HSE06 hybrid DFT run on HgCdZn6Se8 (space group P-42m) finished: calculated band-gap energy = 1.80 eV
v2-sregTM run on Ge3P4 (space group Fd-3m) finished: electronic DOS in a window of about ±0.4 eV centered on the Fermi energy = 0.470 states/eV per atom
optPBE-vdW run on Co3CuAl4 (space group P4/mmm) (remark: without LO-TO splitting) finished: highest-frequency Γ mode without LO–TO splitting = 384 cm⁻¹
HSE06 hybrid DFT run on Zr5Mo (space group C2/m) finished: average volume per atom = 21.9 Å^3/atom
r2SCAN+D3(BJ)-ATM run on MgY2Al7 (space group P-4m2) finished: ΔH_f = -0.26 eV atom⁻¹
WC run on Zr4NiRu (space group I422) finished: electronic DOS in a window of about ±0.2 eV centered on the Fermi energy = 1.269 states/eV per atom
HSE06 hybrid DFT run on Co5Ni (space group P4/mmm) finished: average volume per atom = 11.3 Å^3/atom
DFT (PBEsol) run on Cd3HgSn4Se4 (space group P3m1) finished: electronic DOS in a window of about ±0.4 eV centered on the Fermi energy = 0.326 states/eV per atom, frequency of the highest optical mode at Γ in the computed cell = 152.8 cm⁻¹, ΔE_mix vs. P3m1 HgSnSe and P3m1 CdSnSe = 0.858 meV atom⁻¹
TM run on CO2 (space group P42/mnm) finished: calculated band-gap energy = 6.52 eV
PET-OMat-S (machine-learned potential) run on GaAl3PBi3 (space group Cm) finished: lowest q = 0 optical phonon frequency ν_opt (minus sign if imaginary) = 31.69 cm⁻¹
DFT (PBEsol) run on MgScAu2Si2 (space group P-6m2) (remark: without LO-TO splitting) finished: highest-frequency Γ mode without LO–TO splitting = 341 cm⁻¹
DFT (PBEsol) run on Be2Cd2HgTe5 (space group R3m) finished: CBM effective mass = 0.07 m₀
HSE06 hybrid DFT run on K2LiAlH6 (space group Fm-3m), at 4.5 GPa finished: calculated band-gap energy = 3.88 eV
r2SCAN meta-GGA run on Pt5Au (space group P4/mmm) finished: lowest q = 0 optical phonon frequency ν_opt (minus sign if imaginary) = 43.75 cm⁻¹
DFT (PBEsol) run on BaMgCu (space group P4/nmm), on the lattice of BaMgAu finished: calculated band-gap energy = 0.00 eV
PET-OMat-S (machine-learned potential) run on CaPd3B (space group P4mm), +3% shear strain between [001] and [110] finished: lowest q = 0 optical phonon frequency ν_opt (minus sign if imaginary) = 104.1 cm⁻¹